Computed values

Calculations on the reaction Ta((CH3)3CN)(N(CH3)2)(NH2)* → Ta((CH3)3CN)(HN(CH3)2)(NH)* on N-terminated ε-TaN(10-11) with optB88-vdW//rev-vdW-DF2 (remark: the same calculation in rev-vdW-DF2 missed its lab check) yield an activation energy (E_a) relative to the adsorbed reactant state of 1.55 eV.
Calculations on Ru(Me-amd)(CO)2 adsorbed on Ru(10-15) precovered with 17.7 Si per nm² (1.69 nm² cell, Me-amd: N,N'-dimethylacetamidinate) with optB88-vdW//rev-vdW-DF2 (remark: the same calculation in rev-vdW-DF2 missed its lab check on clean surfaces; the surface itself rearranges; the layer rearranges into a lower form than its reference; the layer is metastable) yield a formation energy relative to Ru(s), CH4(g), NH3(g), H2O(g) and H2(g) of 4.98 eV and a shift in adsorption energy vs. the clean surface (positive if weaker) of 1.22 eV.
Calculations on the band of the C-O stretch of O bonded to C and two Mo (the highest in wavenumber of 3 such; one mode per cell) at the reacting site after the step Ru(dmbd)(CO)3 → Ru(dmbd)(CO)2* + CO* (dmbd = 2,3-dimethylbutadiene) on clean (110) surface of molybdenum (1.1 nm² per periodic cell) with rev-vdW-DF2 (remark: not checked against measurements; the product may have lower forms) yield a surface-normal component of the infrared intensity per cell of 12 km/mol.
With r2SCAN+rVV10, we obtain for a Se vacancy with added NH near the interface of amorphous HfO2 on monolayer WSe2 (distance to interface 1 = 1.6 Å, in 1L-WSe2) (remark: one site in one model; one charge is only metastable; the same calculation in HSE06 missed its lab check) a (0/-1) charge transition level above the VBM of monolayer WSe2 of 1.58 eV.